## ZrPtSn (F-43m), (100) surface, ending in half a plane of Pt over ZrSn, from the bulk band edges
HSE results
VBM depth below vacuum: 4.78 eV

## ZrNb3(PO4)6(10-14) slab (R3), outermost layer 2 O, subsurface 2 P, from the bulk band edges
HSE results
VBM depth below vacuum: 6.23 eV

## Cu2MnGaS4(0 0 1) slab (I-42m), outermost layer a half layer of Cu, subsurface 2 S
r²SCAN results
local moment on the manganese atoms nearest the surface: 3.95 Bohr magnetons

## Sb2Te3(01-13) slab (P-3m1), outermost layer Te, subsurface Sb
r2SCAN+rVV10 results
Δz of surface Te (positive away from the slab center): -0.09 Å